Simulation summary

| crystal | space group | theory | AFQMC cohesive energy [eV atom⁻¹] | relative correlation contribution to the cohesive energy [%] |
|---|---|---|---|---|
| Sr<sub>2</sub>OsH<sub>6</sub> | Fm-3m, cubic | AFQMC on cohesion (with the RPA's size correction) | 3.57 | 34 |
| Mg<sub>4</sub>ZnO<sub>5</sub> | C2/m, monoclinic | AFQMC on cohesion (with the RPA's size correction) | 4.88 | 32 |
| SrSiF6 | R-3m | AFQMC on cohesion (with the RPA's size correction) | 5.245 | 25 |
| Cu<sub>2</sub>MgSnTe<sub>4</sub> | I-42m, tetragonal | AFQMC on cohesion (with the RPA's size correction) | 3.11 | 50.8 |
| In<sub>2</sub>Ti<sub>2</sub>O<sub>7</sub> | C2/m, monoclinic | AFQMC on cohesion (with the RPA's size correction) | 5.64 | 42 |
| CuGaSnS4 | I-4 | AFQMC on cohesion (with the RPA's size correction) | 3.78 | 46 |
| NaLiZnS<sub>2</sub> | P3m1, trigonal | AFQMC on cohesion (with the RPA's size correction) | 3.32 | 33 |
| NaAlO<sub>2</sub> | Fd-3m, cubic | AFQMC on cohesion (with the RPA's size correction) | 5.11 | 31.2 |
| SrCaCl<sub>2</sub>F<sub>2</sub> | P4/nmm, tetragonal | AFQMC on cohesion (with the RPA's size correction) | 4.87 | 23 |
| Si<sub>2</sub>BP | P222<sub>1</sub>, orthorhombic | AFQMC on cohesion (with the RPA's size correction) | 4.79 | 38 |
| AlSiCN | Pca2<sub>1</sub>, orthorhombic | AFQMC on cohesion (with the RPA's size correction) | 6.113 | 33 |
| Ca<sub>2</sub>MoO<sub>5</sub> | C2, monoclinic | AFQMC on cohesion (with the RPA's size correction) | 5.68 | 45 |
| RbK2Au3Sb2 | R-3m | AFQMC on cohesion (with the RPA's size correction) | 2.82 | 57 |
| Ba<sub>3</sub>Sb<sub>2</sub>O<sub>8</sub> | R-3m, rhombohedral | AFQMC on cohesion (with the RPA's size correction) | 4.908 | 44 |
| AgAlO<sub>2</sub> | P6<sub>3</sub>/mmc, hexagonal | AFQMC on cohesion (with the RPA's size correction) | 5.15 | 38.3 |
| MgSiAsP | I2<sub>1</sub>2<sub>1</sub>2<sub>1</sub>, orthorhombic | AFQMC on cohesion (with the RPA's size correction) | 3.65 | 44 |